## Cs2PuTa3O12 (R-3m)
r2SCAN+U results
maximum spin moment within an atomic sphere: 1.26 μ_B

## rhombohedral B6BiFeO18Sr6 (R-3)
r2SCAN+U results
hole effective mass in the ab plane: 20 mₑ
hole effective mass along the c axis: 1.9 mₑ